Calculated properties

[r2SCAN-D4//ωB97X-D3(BJ)] vapor-phase exchange reaction of Si(OCH3)4 with SiH3N(CH3)2 yielding Si(N(CH3)2)(OCH3)3 and SiH3OCH3 (remark: not checked against measurements): TS enthalpy at 298 K relative to separated reactants (singlet pathway, step 2 of 2) = 28.3 kJ mol⁻¹
[ωB97M-V//ωB97X-D3(BJ)] gas-phase ligand exchange Ir(acac)(cod) + AlCl3 → Ir(cod)Cl + Al(acac)Cl2, acac: acetylacetonate, cod: 1,5-cyclooctadiene (remark: not checked against measurements; a lower saddle may exist): TS enthalpy at 298 K relative to separated reactants (singlet pathway, step 2 of 2) = -136.6 kJ mol⁻¹
[PW6B95-D3(BJ)//ωB97X-D3(BJ)] gas-phase protolysis MoCp2Cl2 + N2H4 → Mo(NH2NH)Cp2Cl + HCl (remark: the same calculation in ωB97M-V missed its lab check on activation energies): TS enthalpy at 298 K relative to separated reactants (singlet pathway, step 2 of 2) = 43.1 kJ mol⁻¹
[PBE0-D3(BJ)//ωB97X-D3(BJ)] the gas-phase ligand exchange TaHI4 + AlH3 → TaH2I3 + AlH2I (remark: not checked against measurements): TS enthalpy at 298 K relative to separated reactants (singlet pathway, step 2 of 2) = -94.2 kJ mol⁻¹
[ωB97M-V//ωB97X-D3(BJ)] gas-phase ligand exchange between WO2(C2H5)Cl and Zn(C2H5)2 to form WO2(C2H5)2 and Zn(C2H5)Cl (remark: not checked against measurements; DFT didn't confirm the whole path; the saddle lies below the separated products; part of the path wasn't followed, so the barrier may be higher): ΔH‡(298 K) from separated reactants on the singlet surface = -52.0 kJ mol⁻¹
[PBE0-D3(BJ)//ωB97X-D3(BJ)] vapor-phase oxidative addition (OA) step Ru(CH2CHCH2)2 + SiH2Cl2 → Ru(CH2CHCH2)2(SiH2Cl)Cl (remark: the same calculation in ωB97M-V missed its lab check on activation energies): TS enthalpy at 298 K relative to separated reactants (singlet pathway, step 2 of 2) = -57.3 kJ mol⁻¹
[ωB97M-V//ωB97X-D3(BJ)] gas-phase ligand exchange Ru(dmpd)2 + AlCl3 → Ru(dmpd)Cl + Al(dmpd)Cl2, dmpd: 2,4-dimethylpentadienyl (remark: not checked against measurements): TS enthalpy at 298 K relative to separated reactants (singlet pathway, step 1 of 2) = -26.6 kJ mol⁻¹
[PBE0-D3(BJ)//ωB97X-D3(BJ)] the gas-phase ligand exchange MoO2Cl2 + BBr3 → MoO2BrCl + BBr2Cl (remark: not checked against measurements): TS enthalpy at 298 K relative to separated reactants (singlet pathway, step 2 of 2) = 15.7 kJ mol⁻¹
[PBE0-D3(BJ)//ωB97X-D3(BJ)] the gas-phase addition VOCl3 + BCl3 → V(BCl2O)Cl4 (remark: not checked against measurements): TS enthalpy at 298 K relative to separated reactants (singlet pathway, step 1 of 2) = 45.0 kJ mol⁻¹
[PBE0-D3(BJ)//ωB97X-D3(BJ)] GeCl(NH2)3 + NH3 → Ge(NH2)4 + HCl (gas-phase protonolysis) (remark: the same calculation in ωB97M-V missed its lab check on activation energies): TS enthalpy at 298 K relative to separated reactants (singlet pathway, step 1 of 2) = 16.8 kJ mol⁻¹
[r2SCAN-D4//ωB97X-D3(BJ)] the gas-phase oxidative addition Rh(EtCp) + H2S → RhH(EtCp)(SH) (remark: the same calculation in ωB97M-V missed its lab check on activation energies): ΔHTS (T = 298 K, triplet, step 2/2, rel. to separated reactants) = -139.4 kJ mol⁻¹
[r2SCAN-D4//ωB97X-D3(BJ)] gas-phase ligand exchange between WBr5 and BCl3 to form WBr4Cl and BBrCl2 (remark: not checked against measurements; strong spin-orbit coupling is left out): transition-state enthalpy (298 K, doublet, step 1 of 2) relative to infinitely separated reactants = 7.8 kJ mol⁻¹
[ωB97M-V//ωB97X-D3(BJ)] addition Nb((CH3)3CN)(N(CH3)2)3(g) + BH3(g) → NbH(BH2NC(CH3)3)(N(CH3)2)3(g) (remark: not checked against measurements; part of the path wasn't followed, so the barrier may be higher; a lower saddle may exist): TS enthalpy at 298 K relative to separated reactants (singlet pathway, step 2 of 2) = -88.2 kJ mol⁻¹
[PW6B95-D3(BJ)//ωB97X-D3(BJ)] gas-phase ligand exchange between IrCl(CO)3 and SiH2Cl2 to form IrH(CO)3 and SiHCl3 (remark: not checked against measurements): TS enthalpy at 298 K relative to separated reactants (singlet pathway, step 2 of 2) = 32.9 kJ mol⁻¹
[CCSD(T)//ωB97X-D3(BJ)] gas-phase ligand exchange between ScCl3 and SiF4 to form ScCl2F and SiClF3 (remark: not checked against measurements; the saddle lies below the separated products; part of the path wasn't followed, so the barrier may be higher; its basis overbinds saddles with such heavy atoms, so the barrier is probably too low): ΔH‡(298 K) from separated reactants on the singlet surface = 9.7 kJ mol⁻¹
[PBE0-D3(BJ)//ωB97X-D3(BJ)] ligand exchange Rh(hfac)(CO)2 + AlCl3 → RhCl(CO)2 + Al(hfac)Cl2 in the gas phase, hfac: hexafluoroacetylacetonate (remark: not checked against measurements): TS enthalpy at 298 K relative to separated reactants (singlet pathway, step 2 of 2) = -85.6 kJ mol⁻¹